{"formula": "Si2O3Cl2", "sg": "P321", "xc": "r2SCAN+rVV10", "calculated density [g/cc]": 1.80, "formation energy with respect to competing phases [meV per atom]": 36, "cohesive energy (E_coh) [eV per atom]": 5.44}
{"formula": "Ac1 Ca1 I5", "sg": "#10", "xc": "r2SCAN+rVV10", "calculated density [g/cc]": 4.84, "formation energy with respect to competing phases [meV per atom]": 91, "cohesive energy (E_coh) [eV per atom]": 3.66}
{"formula": "Hg4 Pt1", "sg": "#229", "xc": "DFT (PBE)", "calculated density [g/cc]": 12.85, "formation energy with respect to competing phases [meV per atom]": -80, "cohesive energy (E_coh) [eV per atom]": 1.37, "DOS at E_F [per eV per atom]": 0.21}
{"formula": "NaLiTiF6", "sg": "P312", "xc": "r2SCAN+rVV10", "calculated density [g/cc]": 2.97, "formation energy with respect to competing phases [meV per atom]": 5, "cohesive energy (E_coh) [eV per atom]": 4.95}
{"formula": "Au1 Bi1 Ra1", "sg": "#187", "xc": "r2SCAN meta-GGA", "calculated density [g/cc]": 9.95, "formation energy with respect to competing phases [meV per atom]": 17, "cohesive energy (E_coh) [eV per atom]": 3.23, "DOS at E_F [per eV per atom]": 0.05}
{"formula": "Al1 B2 Fe2", "sg": "#65", "xc": "r2SCAN meta-GGA", "calculated density [g/cc]": 5.88, "formation energy with respect to competing phases [meV per atom]": -62, "cohesive energy (E_coh) [eV per atom]": 5.37, "DOS at E_F [per eV per atom]": 0.13}
{"formula": "N1 Nd1 O1 Zn1", "sg": "#186", "xc": "r2SCAN meta-GGA", "calculated density [g/cc]": 5.50, "formation energy with respect to competing phases [meV per atom]": 170}
{"formula": "As1 Ba1 Ni1", "sg": "#198", "xc": "DFT (PBEsol)", "calculated density [g/cc]": 6.68, "DOS at E_F [per eV per atom]": 0.47}
{"formula": "LaRhSi", "sg": "I41md", "xc": "r2SCAN meta-GGA", "calculated density [g/cc]": 6.86, "formation energy with respect to competing phases [meV per atom]": 62, "cohesive energy (E_coh) [eV per atom]": 5.67, "DOS at E_F [per eV per atom]": 0.59}
{"formula": "Be1 I16 Pb7", "sg": "#8", "xc": "r2SCAN+rVV10", "calculated density [g/cc]": 5.69, "formation energy with respect to competing phases [meV per atom]": 33, "cohesive energy (E_coh) [eV per atom]": 2.70}
{"formula": "CrB-type ThRu", "xc": "r2SCAN+rVV10", "calculated density [g/cc]": 12.57, "formation energy with respect to competing phases [meV per atom]": -106, "cohesive energy (E_coh) [eV per atom]": 7.09, "DOS at E_F [per eV per atom]": 0.59}
{"formula": "Ba1 Gd3 Pt4", "sg": "#59", "xc": "r2SCAN meta-GGA", "calculated density [g/cc]": 11.79, "formation energy with respect to competing phases [meV per atom]": 33, "cohesive energy (E_coh) [eV per atom]": 5.75, "DOS at E_F [per eV per atom]": 0.52}
{"formula": "Zn(OH)F", "sg": "Pnma", "xc": "r2SCAN+rVV10", "calculated density [g/cc]": 4.59, "formation energy with respect to competing phases [meV per atom]": 28, "cohesive energy (E_coh) [eV per atom]": 3.76}
{"formula": "Al6 La2 Tb1", "sg": "#191", "xc": "BEEF-vdW", "calculated density [g/cc]": 4.75, "DOS at E_F [per eV per atom]": 0.42}
{"formula": "In1 La1 O3", "sg": "#74", "xc": "r2SCAN meta-GGA", "calculated density [g/cc]": 7.09, "cohesive energy (E_coh) [eV per atom]": 5.74}
{"formula": "Se1 Th1", "sg": "#221", "xc": "r2SCAN meta-GGA", "calculated density [g/cc]": 10.50, "formation energy with respect to competing phases [meV per atom]": 165, "cohesive energy (E_coh) [eV per atom]": 5.79, "DOS at E_F [per eV per atom]": 0.41, "experiment": "Se1 Th1 (NaCl type, Fm-3m): density 10.16 g/cm³ (X-ray density, X-ray diffraction)"}
{"formula": "Cs1 Na1 O1", "sg": "#129", "xc": "r2SCAN meta-GGA", "calculated density [g/cc]": 4.45, "formation energy with respect to competing phases [meV per atom]": 12, "cohesive energy (E_coh) [eV per atom]": 2.76}
{"formula": "Co2 Ge2 Th1", "sg": "#139", "xc": "r2SCAN meta-GGA", "calculated density [g/cc]": 9.86, "formation energy with respect to competing phases [meV per atom]": -54, "cohesive energy (E_coh) [eV per atom]": 5.20, "DOS at E_F [per eV per atom]": 0.51}
{"formula": "YScNi", "sg": "P-62m", "xc": "DFT (PBE)", "calculated density [g/cc]": 4.99, "formation energy with respect to competing phases [meV per atom]": 20, "cohesive energy (E_coh) [eV per atom]": 4.68, "DOS at E_F [per eV per atom]": 1.10}
{"formula": "H1 In1 O5 S1", "sg": "#9", "xc": "r2SCAN meta-GGA", "calculated density [g/cc]": 3.86, "formation energy with respect to competing phases [meV per atom]": -15, "cohesive energy (E_coh) [eV per atom]": 4.29}
{"formula": "Ba1 I1 Te1", "sg": "#71", "xc": "rev-vdW-DF2", "calculated density [g/cc]": 4.95}
{"formula": "marcasite-type RuAs2", "sg": "#58", "xc": "r2SCAN meta-GGA", "calculated density [g/cc]": 8.24, "formation energy with respect to competing phases [meV per atom]": -139, "cohesive energy (E_coh) [eV per atom]": 4.46, "experiment": "density 8.364 g/cm³ (loellingite, 298 K)"}
{"formula": "Na1 O2 Y1", "sg": "#15", "xc": "r2SCAN meta-GGA", "calculated density [g/cc]": 4.40, "formation energy with respect to competing phases [meV per atom]": -124, "cohesive energy (E_coh) [eV per atom]": 5.77}
{"formula": "Cu1 Pd2 Ra2 Tl1", "sg": "#8", "xc": "r2SCAN meta-GGA", "calculated density [g/cc]": 9.04, "cohesive energy (E_coh) [eV per atom]": 3.17, "DOS at E_F [per eV per atom]": 0.61}